Computed values

With HSE12s, we obtain for the (100) face of Ba2MgAs2 [Cmc21, #36] (film thickness 6.8 Å) an electron affinity of 3.0 eV.

With rev-vdW-DF2, we obtain for the (10-10) face of Mg2Rh [P-62m, #189] (film thickness 12.9 Å) a work function of 3.9 eV.

With r²SCAN, we obtain for a neutral O vacancy in Sc3IrO [Cmcm, #63] (pure-element reservoirs, 30-atom supercell) a formation energy of 6.5 eV.

Calculations on a neutral Cd vacancy (site 2 of 2) in Cd4Sn5GeO16 [P-1, #2] (pure-element reservoirs, 26-atom supercell) with optB88-vdW (remark: doubtful: it includes the strain energy of another functional's geometry) yield a formation energy of 5.3 eV.